formula	symmetry	case	method	remark	isotropic ⁷³Ge hyperfine constant [MHz]	⁷³Ge dipolar hyperfine constant T (A∥ = a_iso + 2T) [MHz]
diamond-cubic Ge	Fd-3m	(Ga(Ge) + V(Ge)) complex, at the measured lattice, charge 0, spin 1/2, about Cs symmetry, nucleus: Ge with 3 Ge at 2.48 to 2.53 Å, 3.58 Å from the atom with the most spin, mean of 2 alike	DD-PBE0 on HSE06 geometries	sensitive to the k-mesh; rough, as it's sensitive to the k-mesh; the isotropic part lacks core polarization	-31.8	-1.48